Calculated properties

LDA run on perovskite SrTiO3, (001) film at -3% biaxial strain, space group I4cm, pseudocubic axes a ≤ b (remark: not checked against measurements; the cell is polar, so this may be a frozen ferroelectric's response; omits the quantum motion that keeps real SrTiO3 non-polar) finished: ionic polarization from formal charges = 17.0 μC/cm²